First-principles data

Y2PtSe (Cmcm) by DFT (r2SCAN) => spectral position of the reflectivity minimum 630 nm, dip reflectance 31 %
rhombohedral Ac1 I6 Li2 Rb1 (R3̄) by r2SCAN+rVV10 => average Bader volume of Rb 29.9 Å^3, average Bader volume of Li 4.4 Å^3, average Bader volume of Ac 26.7 Å^3, average Bader volume of I 54.4 Å^3